Calculated properties

clean MgO(100) surface, surface Mg atom (bonded to 5 O, and to I of the adsorbate; level with the adsorbate-free surface's top heavy atom; one of 2 alike) beside intact adsorbed SiH2I2, surface coverage 0.71 nm⁻²; r2SCAN ΔSCF on r2SCAN+rVV10 geometries (remark: its lab check passed, but had no case like this; its calibration, in a metal, may not carry over); binding energy E<sub>b</sub> of the magnesium 2p3/2 level with respect to the vacuum level of the surface without adsorbates (calibrated to one measured line) 53.85 eV